- Ta₃Co₄Ge₄ (Immm): r2SCAN bulk modulus 220 GPa
- GeSb2Te4 (R3m), +2.4% uniaxial strain along [11-20]: rev-vdW-DF2 lattice constant a 4.253 Å, lattice constant c 42.27 Å, density 6.127 g/cm³, mean distance to the nearest neighbour 2.982 Å, shortest distance from Sb to its first shell of neighbours 3.003 Å, longest distance from Sb to its first shell of neighbours 3.199 Å [experimental value: unstrained GeSb2Te4 (stable, layered, R-3m): density 6.467 g/cm³ (calculated from lattice parameters)]